Simulation summary

Formula	System	Functional	Remark	Result
bare (111) face of copper	reaction Hf(OiPr)4 → C12H27HfO4* + H* (by C-H scission; Hf(OiPr)4 = tetraisopropoxohafnium) at a full inhibitor layer of butanethiol (bound by BuSH → C4H9S* + ½ H2; 6.1 per nm²), 1.48 nm² periodic slab, gas held at 10 Pa	transition-state theory on rev-vdW-DF2//r2SCAN+rVV10	not checked against measurements; a surface atom is drawn up, over an unknown barrier; from a constrained structure, not a true saddle; the final products' energy is unknown; with estimated vibrations	log10 of the net rate per site in s⁻¹, ignoring competing reactions (150 °C) -38.0; log10 of the net rate per site in s⁻¹, ignoring competing reactions (250 °C) -31.5; log10 of the net rate per site in s⁻¹, ignoring competing reactions (350 °C) -27.0
amorphous HfO2 with 6.7 OH per 100 Å² of surface	reaction [C8H11O2Si]* + HfCp(NMe2)3 → NMe2* + [C8H11O2Si]Hf(C5H5)(NMe2)2* (HfCp(NMe2)3 = (cyclopentadienyl)tris(dimethylamido)hafnium) at a full inhibitor layer of trimethoxy(phenyl)silane (bound by SiPh(OMe)3 + H* → SiC8H11O2* + CH4O; 2.5 per nm²), 1.19 nm² periodic slab, gas held at 10 Pa	transition-state theory on r2SCAN+rVV10	not checked against measurements; from a constrained structure, not a true saddle; one patch of a glass that a learned potential made; the final products' energy is unknown; with estimated vibrations	log10 of the net rate per site in s⁻¹, ignoring competing reactions (150 °C) -45.5; log10 of the net rate per site in s⁻¹, ignoring competing reactions (250 °C) -38.2; log10 of the net rate per site in s⁻¹, ignoring competing reactions (350 °C) -33.2
amorphous InGaZnO4 with 6.9 OH per nm²	reaction MoOCl4 → MoOCl3* + Cl*, 1.16 nm² cell, gas at 10 Pa	transition-state theory on rev-vdW-DF2//r2SCAN+rVV10	this method missed its lab check on sticking probabilities; a higher saddle may lie on the way; includes a rearrangement of the surface; one patch of a glass that a learned potential made; other bonds change too; the adsorbed molecule has a nearly broken bond; the product can fall back, so it assumes a further step that takes 1 s; the product may have a lower form; the slab has a lower form	log10 of the net rate per site in s⁻¹, ignoring competing reactions (150 °C) -2.0; log10 of the net rate per site in s⁻¹, ignoring competing reactions (250 °C) -1.6; log10 of the net rate per site in s⁻¹, ignoring competing reactions (350 °C) -1.4; log10 of the net rate per site in s⁻¹, ignoring competing reactions (450 °C) -1.3
amorphous SiO2 with 4.1 OH per 100 Å² of surface	reaction C7H5O2* + H* → PhCOOH at a full inhibitor layer of benzoic acid (bound by PhCOOH + OH* → C7H5O2* + H2O; 3.4 per nm²), supercell area of 1.45 nm²	transition-state theory on ωB97M-V//r2SCAN+rVV10	r2SCAN+rVV10 missed its lab check on layers' densities and losses; an unconfirmed saddle; one patch of a glass that a learned potential made; the loss may only thin the layer; the slab has a lower form; with estimated vibrations	log10 of the net rate per site in s⁻¹, ignoring competing reactions (150 °C) -2.0; log10 of the net rate per site in s⁻¹, ignoring competing reactions (250 °C) 2.0; log10 of the net rate per site in s⁻¹, ignoring competing reactions (350 °C) 4.6; log10 of the net rate per site in s⁻¹, ignoring competing reactions (450 °C) 6.5
amorphous MoO3 with 4.1 OH per nm² (a model of molybdenum's native oxide)	reaction O-H* + MoO2Cl2 → O-MoO2Cl* + HCl at a full inhibitor layer of pyridine (bound by pyridine → C5H4N* + H*; 2.0 per nm²), less one molecule per cell,, 1.46 nm² cell, gas at 10 Pa	transition-state theory on HSE06-D3(BJ)//r2SCAN+rVV10	not checked against measurements; a lower path may exist; a structure isn't fully relaxed; from a constrained structure, not a true saddle; its electronic state is in doubt; one patch of a glass that a learned potential made; the constraint may raise the top; with estimated vibrations	log10 of the net rate per site in s⁻¹, ignoring competing reactions (250 °C) -3.5; log10 of the net rate per site in s⁻¹, ignoring competing reactions (400 °C) -3.0; log10 of the net rate per site in s⁻¹, ignoring competing reactions (550 °C) -2.6
bare W(110)	reaction MoCl5 → MoCl5* (between the inhibitors) at a full inhibitor layer of pinacolborane (bound by HBpin → BC6H12O2* + ½ H2; 2.7 per nm²), 1.48 nm² cell, gas at 10 Pa	transition-state theory on optB88-vdW//r2SCAN+rVV10	not checked against measurements; each molecule is taken to wait as the bound ion; from a constrained structure, not a true saddle; the adsorbed precursor is ionized, so this holds only at about one per cell; the inhibitors move aside, over an unknown barrier; the top may be a constrained point on the way into the layer; with estimated vibrations	log10 of the net rate per site in s⁻¹, ignoring competing reactions (250 °C) -0.9; log10 of the net rate per site in s⁻¹, ignoring competing reactions (400 °C) 2.0; log10 of the net rate per site in s⁻¹, ignoring competing reactions (550 °C) 2.8
wurtzite CoO(0001) with 5.7 bridging OH per nm² (a model of cobalt's native oxide)	reaction O-H* + Hf(NMe2)4 → O-Hf(NMe2)3* + HNMe2 (Hf(NMe2)4 = tetrakis(dimethylamido)hafnium) at a full inhibitor layer of (dimethylamino)trimethylsilane (bound by SiMe3(NMe2) + H* → SiC3H9* + C2H7N; 2.8 per nm²), less one molecule per cell,, 1.40 nm² cell, gas at 10 Pa	transition-state theory on HSE06-D3(BJ)//r2SCAN+rVV10	not checked against measurements; with estimated vibrations	log10 of the net rate per site in s⁻¹, ignoring competing reactions (150 °C) -0.4; log10 of the net rate per site in s⁻¹, ignoring competing reactions (250 °C) -1.8; log10 of the net rate per site in s⁻¹, ignoring competing reactions (350 °C) -2.6
amorphous Si3N4 with F and NH surface densities of 4.3 and 4.3 nm⁻², respectively	reaction F* + Hf(NEtMe)4 → NEtMe* + HfF(NEtMe)3 (Hf(NEtMe)4 = tetrakis(ethylmethylamido)hafnium), 1.16 nm² periodic slab, gas held at 10 Pa	transition-state theory on r2SCAN+rVV10	this method missed its lab check on sticking probabilities; crowded by its periodic images; its edge-sharing tetrahedra may be unusually reactive; one patch of a glass that a learned potential made; the slab has a lower form; with estimated vibrations	log10 of the net rate per site in s⁻¹, ignoring competing reactions (150 °C) -3.1; log10 of the net rate per site in s⁻¹, ignoring competing reactions (250 °C) -3.6; log10 of the net rate per site in s⁻¹, ignoring competing reactions (350 °C) -3.8; log10 of the net rate per site in s⁻¹, ignoring competing reactions (450 °C) -4.0
hydroxylated m-ZrO2(-111) with 4.5 bridging OH/nm²	reaction O-H* + Zr(NMe2)4 → O-Zr(NMe2)3* + HNMe2 (Zr(NMe2)4 = tetrakis(dimethylamido)zirconium) at a full inhibitor layer of butanethiol (bound by BuSH + OH* → C4H9S* + H2O; 3.0 per nm²), 1.33 nm² periodic slab, gas held at 10 Pa	transition-state theory on optB88-vdW//r2SCAN+rVV10	not checked against measurements; an unconfirmed saddle; other bonds change too; the true top may be higher; with estimated vibrations	log10 of the net rate per site in s⁻¹, ignoring competing reactions (150 °C) 3.1; log10 of the net rate per site in s⁻¹, ignoring competing reactions (250 °C) 1.2; log10 of the net rate per site in s⁻¹, ignoring competing reactions (350 °C) -0.2
bare Mo(110)	reaction MoO2Br2 → MoO2Br* + Br* at a full inhibitor layer of butanethiol (bound by BuSH → C4H9S* + ½ H2; 5.9 per nm²), 1.54 nm² cell, gas at 10 Pa	transition-state theory on optB88-vdW//r2SCAN+rVV10	not checked against measurements; from a constrained structure, not a true saddle; other bonds change too; the adsorbed precursor is ionized, so this holds only at about one per cell; the inhibitors move aside, over an unknown barrier; the top may be a constrained point on the way into the layer; with estimated vibrations	log10 of the net rate per site in s⁻¹, ignoring competing reactions (250 °C) -14.9; log10 of the net rate per site in s⁻¹, ignoring competing reactions (400 °C) -11.8; log10 of the net rate per site in s⁻¹, ignoring competing reactions (550 °C) -9.8
wurtzite-phase ZnO(0001) hydroxylated to a coverage of 5.6 bridge-bonded OH per nm²	reaction O-H* + Ru(EtCp)2 → O-Ru(EtCp)* + EtCpH (Ru(EtCp)2 = bis(ethylcyclopentadienyl)ruthenium), 1.08 nm² periodic slab, gas held at 10 Pa	transition-state theory on r2SCAN+rVV10	this method missed its lab check on sticking probabilities; a higher saddle may lie on the way; the polar slab has an unscreened field	log10 of the net rate per site in s⁻¹, ignoring competing reactions (150 °C) -12.3; log10 of the net rate per site in s⁻¹, ignoring competing reactions (250 °C) -9.1; log10 of the net rate per site in s⁻¹, ignoring competing reactions (350 °C) -7.2; log10 of the net rate per site in s⁻¹, ignoring competing reactions (450 °C) -6.2
amorphous Al2O3 with 7.2 OH per 100 Å² of surface	reaction O-H* + Si(nPr)Cl3 → O-Si(nPr)Cl2* + HCl (Si(nPr)Cl3 = trichloro(propyl)silane), 1.11 nm² periodic slab, gas held at 10 Pa	transition-state theory on r2SCAN+rVV10	this method missed its lab check on sticking probabilities; a lower path may exist; an adduct forms first, over the path's highest saddle; includes a surface proton's move; one patch of a glass that a learned potential made; other bonds change too; the slab has a lower form	log10 of the net rate per site in s⁻¹, ignoring competing reactions (150 °C) 3.4; log10 of the net rate per site in s⁻¹, ignoring competing reactions (250 °C) 2.4; log10 of the net rate per site in s⁻¹, ignoring competing reactions (350 °C) 1.7; log10 of the net rate per site in s⁻¹, ignoring competing reactions (450 °C) 1.2
bare (111) face of platinum	reaction C5H7O2* + H2 → Hacac + H* at a full inhibitor layer of acetylacetone (enol) (bound by Hacac → C5H7O2* + ½ H2; 2.4 per nm²), 1.67 nm² periodic slab, gas held at 10 Pa	transition-state theory on r2SCAN+rVV10	this method missed its lab check on layers' densities and losses; the loss may only thin the layer; the saddle may be that of another motion	log10 of the net rate per site in s⁻¹, ignoring competing reactions (150 °C) -0.5; log10 of the net rate per site in s⁻¹, ignoring competing reactions (250 °C) 0.3; log10 of the net rate per site in s⁻¹, ignoring competing reactions (350 °C) 0.8; log10 of the net rate per site in s⁻¹, ignoring competing reactions (450 °C) 1.2
Si(100)-(2×1), with one H on each dimer atom, carrying the product of Si-H* + MoCp2H2 → Si-MoH2(C5H5)* + CpH	reaction MoH2(C5H5)* + H2 → MoH3* + CpH, 1.18 nm² periodic slab, gas held at 10 Pa	transition-state theory on optB88-vdW//r2SCAN+rVV10	not checked against measurements; a barrierless path may exist; a higher saddle may lie on the way; the precursor's own reaction is doubtful; the product can fall back, so it assumes a further step that takes 1 s; the saddle covers only part of the step	log10 of the net rate per site in s⁻¹, ignoring competing reactions (150 °C) -14.9; log10 of the net rate per site in s⁻¹, ignoring competing reactions (250 °C) -13.9; log10 of the net rate per site in s⁻¹, ignoring competing reactions (350 °C) -13.4; log10 of the net rate per site in s⁻¹, ignoring competing reactions (450 °C) -12.7
bare TiN(100)	reaction [C4H9S]* + MoO2Cl2 → Cl* + [C4H9S]MoO2Cl at a full inhibitor layer of butanethiol (bound by BuSH → C4H9S* + ½ H2; 5.6 per nm²), 1.78 nm² cell, gas at 10 Pa	transition-state theory on rev-vdW-DF2//r2SCAN+rVV10	not checked against measurements; from a constrained structure, not a true saddle; other bonds change too; the reference layer relaxed to a lower form; the top may be a constrained point on the way into the layer; with estimated vibrations	log10 of the net rate per site in s⁻¹, ignoring competing reactions (250 °C) -14.3; log10 of the net rate per site in s⁻¹, ignoring competing reactions (400 °C) -11.3; log10 of the net rate per site in s⁻¹, ignoring competing reactions (550 °C) -9.2
pristine W-terminated WC(0001) surface	reaction Ru(dmbd)(CO)3 → Ru(dmbd)(CO)2* + CO* (Ru(dmbd)(CO)3 = tricarbonyl(2,3-dimethylbutadiene)ruthenium), 0.88 nm² periodic slab, gas held at 10 Pa	transition-state theory on optB88-vdW//r2SCAN+rVV10	r2SCAN+rVV10 missed its lab check on sticking probabilities; a lower path may exist; other bonds change too; the product can fall back, so it assumes a further step that takes 1 s	log10 of the net rate per site in s⁻¹, ignoring competing reactions (150 °C) -1.0; log10 of the net rate per site in s⁻¹, ignoring competing reactions (250 °C) -0.6; log10 of the net rate per site in s⁻¹, ignoring competing reactions (350 °C) -0.4; log10 of the net rate per site in s⁻¹, ignoring competing reactions (450 °C) -0.2